Simulation summary

Compound; Space group; Theory; Result
MgMnSi2O6; P2_1/c; r2SCAN+U; average volume per atom 10.8 Å^3/atom
MnAs2O7; P-1; r2SCAN+U; magnetic moment 0.00 μB per atom
vanadium iron boride (V2FeB6); R-3m; r2SCAN; "calculated density 5.24 g/cm³; decomposition energy (negative if stable) 63 meV per atom; atomization energy per atom 6.20 eV atom⁻¹; density of states at the Fermi energy 0.24 per eV per atom"
yttrium rhodium iridium silicide (YRhIrSi2); P4/nmm; PBE; "calculated density 8.84 g/cm³; decomposition energy (negative if stable) 5 meV per atom; atomization energy per atom 6.38 eV atom⁻¹; density of states at the Fermi energy 0.43 per eV per atom"
sodium copper sulfide (NaCuS); P4/nmm; DD-r2SCANH with spin-orbit coupling; excess of the smallest direct bandgap over the fundamental bandgap at the DD-r2SCANH level 0.00 eV
VO; Pmmn; r2SCAN; "shear modulus of elasticity 99 GPa; modulus of elasticity in tension 252 GPa"
lithium copper zinc oxide (Li6Cu2Zn3O8); Pmm2; r2SCAN; magnetic moment 0.00 μB per atom
Li-Ce-Mg-Hg compound LiCeMgHg; P4/nmm; r2SCAN; magnetic moment 0.00 μB per atom